Computed values

crystal; case; method; mean Bader charge on Zr atoms [e]
Mg-Zr co-doped wurtzite AlN with 8.33% Mg and 8.33% Zr on the cation sites; (0001) film, in-plane biaxial strain -1%, a single quasi-random Al40Mg4Zr4N48 configuration; r2SCAN+rVV10; 2.29